Simulation summary

Calculations on Zr2Co2AsSb (space group R3m) with DFT (PBEsol) (remark: doubtful) yield a harmonic mean of the directional hole effective masses of 1.012 m0. With DFT (PBEsol), we obtain for MnFePd3Pt3 (space group P2/m) a near-Fermi-level density of states (DOS, window half-width ≈ 0.2 eV) of 0.786 states/eV per atom, a spin polarisation near the Fermi level of -2.34 % and a maximum local spin moment of 3.733 μB. With DFT (PBEsol), we obtain for Hf2Ti2Si3Ge (space group Pm) a near-Fermi-level density of states (DOS, window half-width ≈ 0.2 eV) of 0.319 states/eV per atom. With DFT (PBE), we obtain for Pr2FeGe5Si (space group C2/m) an a of 8.135 Å, a b lattice parameter of 8.355 Å, a lattice constant c of 11.02 Å and a β (conventional cell) of 100.8 °. Calculations on Cu3GaO3 (space group R32) with DFT (PBEsol) yield a near-Fermi-level density of states (DOS, window half-width ≈ 0.2 eV) of 0.781 states/eV per atom. With DFT (PBE), we obtain for GeSi2O6 (space group C2) (+3% biaxial strain in the (001) plane) a calculated VBM–CBM gap of 4.2 eV. With rev-vdW-DF2, we obtain for ordered MoS1.5Te0.5 (space group P-3m1) (ordered P3m1 structure with 5% unlike-atom pairs) an energy relative to the P3m1 ordering with 14% unlike pairs of 5.232 meV per atom. Calculations on a 2D slab of InI (indium monoiodide) (in-plane uniaxial ε = +1%, ⊥ shortest lattice translation, other dimensions kept constant) with DFT (PBE) yield an ionization energy of 4.9 eV. With rev-vdW-DF2, we obtain for PbZnSSe (space group P6_3mc) (using the PbCdSSe cell parameters) a harmonic mean of the directional hole effective masses of 0.596 m0. Calculations on VW2CN2 (space group P3m1) (at a pressure of 2 GPa) with DFT (PBE) yield a near-Fermi-level density of states (DOS, window half-width ≈ 0.4 eV) of 0.552 states/eV per atom. With DFT (PBE), we obtain for In2GaAlSb4 (space group P-42m) (remark: doubtful) a second-order elastic constant C13 of 30.59 GPa, a second-order elastic constant C33 of 63.54 GPa and a second-order elastic constant C44 of 28.19 GPa. Calculations on K3TaNb2O9 (space group Amm2) ((100) in-plane biaxial strain of +3%) with PBE0@PBE yield a calculated VBM–CBM gap of 5.0 eV. With DFT (r2SCAN), we obtain for Hf6NbC4N3 (space group R3m) ((11-20)-plane biaxial strain: +2%, cell clamped out of plane) a near-Fermi-level density of states (DOS, window half-width ≈ 0.4 eV) of 0.208 states/eV per atom, a strain energy of 18.42 meV per atom and an average of the two in-plane principal stresses (tension taken as positive) of 11.72 GPa. Calculations on HfSSe (space group P3m1) with PBE+D3(BJ) yield an a of 3.656 Å, a lattice constant c of 5.925 Å, a calculated density of 7.011 g/cm3, an average nearest-neighbor distance of 2.579 Å, a shortest Hf nearest-neighbour distance of 2.534 Å and a longest Hf bond length in the first coordination shell of 2.668 Å. With DFT (PBEsol), we obtain for ordered PbSe0.5Te0.5 (space group P3m1) an average volume per atom of 39 Å³/atom. Calculations on CdMnSe2 (space group R3m) with PET-OMat-S (machine-learned potential) (remark: not the ground state) yield a Voigt–Reuss–Hill shear modulus of 12.80 GPa, a polycrystalline Young's modulus (Hill) of 35.12 GPa, a second-order elastic constant C11 of 67.41 GPa, a second-order elastic constant C12 of 38.00 GPa, a second-order elastic constant C13 of 32.58 GPa and a second-order elastic constant C33 of 68.97 GPa.